First-principles data

At the vdW-DF3-opt2 level, La2Zn2AsP (space group C2/m) shows a N(E) within ~0.4 eV of E_F of 0.372 states/eV per atom.